Calculated properties

In9GaSnPb in Pmm2; mBEEF (remark: doubtful: it includes the strain energy of another functional's geometry); mixing enthalpy with respect to Pmmm In₉GaSn₂ and Pmmm In₉GaPb₂: 0.916 meV atom⁻¹